Computed values

PBEsol on HSE06 geometries predicts that Re on Si's site in 4H-SiC [P63mc] (4H polytype, charge 0, spin 1/2, on the hexagonal site of Si, about Cs symmetry, nucleus: Si with 4 C at 1.88 to 1.90 Å, 3.1 Å from the atom with the most spin, mean of 2 alike) (remark: a mean over unlike nuclei or directions; the isotropic part lacks core polarization) has a ²⁹Si isotropic hyperfine coupling constant of -45.9 MHz and a ²⁹Si anisotropic hyperfine parameter b (with A∥ = a + 2b) of -3.89 MHz.

DD-PBE0 on HSE06 geometries gives the Ga_Si-Mn_i associate in elemental silicon-I (charge 0, spin 2, about Cs symmetry, nucleus: Si with 4 Si at 2.36 to 2.42 Å and 1 Mn at 2.74 Å, 2.74 Å from the atom with the most spin) (remark: the isotropic part lacks core polarization) a ²⁹Si isotropic hyperfine coupling constant of -3.47 MHz and a ²⁹Si anisotropic hyperfine parameter b (with A∥ = a + 2b) of -1.66 MHz.